DFT results

Formula & Case & Method & R_Mn–I [Å] \\
\hline
gaseous MnI⁺ & sextet, cation of: manganese monoiodide & ωB97X-D3(BJ) & 2.415 \\